With LAK on r²SCAN geometries, we obtain for an O atom (bonded to 1 In, 1 Ga and 1 Zn; 3.39 Å from the defect) at interstitial H (charge -1; as H on metal; nearest metals Zn at 1.6 Å, Zn at 1.7 Å, In at 2.9 Å, In at 3.1 Å and Zn at 3.3 Å) in amorphous In-Ga-Zn oxide (In:Ga:Zn = 2:1:3) (remark: such values missed their lab check; a learned potential made the glass; usually not the lowest form at this charge) a ¹⁷O quadrupole coupling constant (C_Q) of 3.59 MHz.
Calculations on the band of the O-H stretch of OH bonded to two Al and Hf (one mode per cell) at the reacting site after the step O-H* + Hf(OMe)4 → O-Hf(OMe)3* + MeOH on surface-hydroxylated α-Al₂O₃(0001) with bridge-bonded OH at an areal density of 15.3 nm⁻² (1.4 nm² cell) with PBEsol (remark: such values missed their lab check in r2SCAN+rVV10; the product may have lower forms) yield a vibrational frequency in the harmonic approximation of 3582 1/cm.
Calculations on a Si dangling bond (backed by two Ge and one Si) with B in place of the Si near the interface of HfO2/SiO2 on Si0.75Ge0.25(001) strained to Si (0.6 Å into the Si0.75Ge0.25 from interface 4, the lower (001) face of Si0.75Ge0.25 against SiO2) with HSE06 (remark: one site in one model) yield a net spin polarization N↑ − N↓ in charge state -1 of 1 μ_B, a B–Si bond length, the shortest bond of the B atom, in charge state -1 of 2.015 Å, an IAO charge on the boron atom (q = -1) of -0.67 e and a highest Hirshfeld atomic spin density, on B, q = -1 of 0.43 μ_B.
Calculations on hexagonal HfReSi [P-62m, hexagonal] (r2SCAN structure) with r²SCAN + spin-orbit coupling yield a ballistic conductance per unit area across the (0001) plane of 0.306 ×10¹⁵ S/m², a ballistic conductance per unit area across the (10-10) plane of 0.131 ×10¹⁵ S/m², a ballistic conductance per unit area across the (11-20) plane of 0.135 ×10¹⁵ S/m² and a ballistic conductance per unit area across the (10-11) plane of 0.278 ×10¹⁵ S/m².